* CoPS (cobalt phosphosulfide) (Pca21): r2SCAN (remark: without LO-TO splitting) ω_max(Γ) 486 cm⁻¹
* YCuOSe (P4/nmm): SevenNet-0 (machine-learned potential) (remark: without LO-TO splitting) ω_max(Γ) 486 cm⁻¹
* CrAlSe3 (Cmc21): rVV10 (remark: without LO-TO splitting) ω_max(Γ) 389 cm⁻¹
* BeCd4SSe4 (R3m): PET-OMAD-S+D3(BJ) (machine-learned potential) (remark: without LO-TO splitting) ω_max(Γ) 533 cm⁻¹
* Ca2IrPdZn (Imm2): PET-MAD-S 1.6 (machine-learned potential) (remark: without LO-TO splitting) ω_max(Γ) 226 cm⁻¹
* Ag3Cu (R-3m): EAM (force field) (remark: without LO-TO splitting) ω_max(Γ) 240 cm⁻¹
* Ca2Au6Sb (P-3m1): PBEsol (remark: without LO-TO splitting) ω_max(Γ) 181 cm⁻¹
* YCuBC (P4/nmm): SevenNet-0 (machine-learned potential) (remark: without LO-TO splitting) ω_max(Γ) 1017 cm⁻¹
* ordered Ga0.6Al0.4P0.8Sb0.2 (Cm): PET-MAD-S 1.6 (machine-learned potential) (remark: without LO-TO splitting) ω_max(Γ) 428 cm⁻¹
* Fe2PdNi6 (C2/m): PBEsol (remark: without LO-TO splitting) ω_max(Γ) 275 cm⁻¹
* AuInTe2 (Pccm): PET-OMat-S+D3(BJ) (machine-learned potential) (remark: doubtful: it relaxed to a cell whose proportions differ from the given one's by over 8%; without LO-TO splitting) ω_max(Γ) 190 cm⁻¹
* Hf2NiSi2 (P4/mbm): PET-OMat-S (machine-learned potential) (remark: without LO-TO splitting) ω_max(Γ) 452 cm⁻¹